DFT results

niobium disilicide (NbSi2) [P6_222, No. 180], La dopant on a Si site (LaSi), rich limits set by the pure elements or spontaneous vacancies, ignoring other compounds / optB86b-vdW on r²SCAN geometries (remark: not checked against measurements) / La impurity formation energy in the Nb-rich limit, referenced to bulk La 3.26 eV / La impurity formation energy in the Si-rich limit, referenced to bulk La 4.06 eV
Si-N cleavage reaction in silicon nitride wet etching by aqueous OH⁻ (model cluster SiF3-NHSiF3), 3 further explicit waters, etchant at 1 mol/L, associative path / ωB97M-V/C-PCM//B3LYP-D4 (remark: this method missed its lab check; the change with temperature is unreliable; ωB97M-V's Si-N barriers are far below those from measured etch rates) / log10 of the per-bond transition state theory rate in s⁻¹ at 80 °C in 1 M etchant 0.0
bare β-Ga2O3(010), ordered monolayer of the sulfonic acid C18H38O3S (R-SO3H → RSO3* + H*, R = octadecyl, H* on a surface anion), 2.91 molecules per nm², 2 per cell / rev-vdW-DF2 (remark: this kind of calculation missed its lab check; such changes were mostly too negative) / work function change upon coating (vacuum level shift, no band bending) -0.46 eV
palladium monosilicide (PdSi) [Pnma, No. 62], freestanding 1.38-nm-thick (010)-oriented thin film, 8 atomic layers / r²SCAN / N(EF) 0.298 states/(eV atom)